- MgTiHg6 (space group P-6m2): PET-OMat-S (machine-learned potential) incompressibility 52 GPa
- TaNb2AsO10 (space group Pm), at 12 GPa: DFT-PBEsol CBM effective mass 0.77 m_0
- HgZnS2 (space group P3m1): DFT-PBEsol theoretical Eg^dir 0.261 eV
- IrMoO5 (space group Pmma), +3.6% shear strain between [001] and [010]: DFT-PBEsol DOS within ~0.4 eV of EF 0.362 states/eV per atom, strain-induced change in total energy 3.144 meV atom⁻¹, shear stress σs 2.453 GPa
- kutnahorite (CaMnC2O6), fixed CaMgC2O6 cell: B3LYP largest single-site spin moment (m_max) 4.554 μB
- WTi2SnS8 (space group C2/m), -1% uniaxial strain along [001]: DFT-PBE maximum first-shell Ti–neighbour separation r_max 2.460 Å, average lateral strain 0.196 %
- WReS4 (space group P-6m2, hexagonal), fixed TiReS4 cell: DFT-PBE theoretical energy band gap 0.0 eV
- NaFeF3 (sodium iron trifluoride) (space group Cmcm, orthorhombic), non-spin-polarized: DFT-PBE ΔE relative to the FM-initialized calculation 1340 meV per Fe atom
- La3ReO8 (space group Cmcm), -0.5% uniaxial strain along [100]: PW91 theoretical energy band gap 1.9 eV
- BaLaGaO4 (space group I4mm, tetragonal), uniaxial [001] strain of -1.5%: DFT-PBE static dielectric constant ε0 71
- Cr2AgTe4 (space group Fd-3m): DFT-PBEsol formation enthalpy -0.1 eV/atom
- LiTaO3 (space group R-3c): HSE06@PBE theoretical Eg^dir 5.215 eV; vs experiment: LiTaO3 (R3c): smallest direct gap = 4.9 eV (298 K)